Calculated properties

## the gas-phase dissociative electron attachment e⁻ + ZrCl2(OMe) → ZrCl(OMe)⁻ + Cl
B2GP-PLYP-D3(BJ)//ωB97X-D3(BJ) results
remark: not checked against measurements
thermodynamic energy threshold E_thr at 0 K: 4.36 eV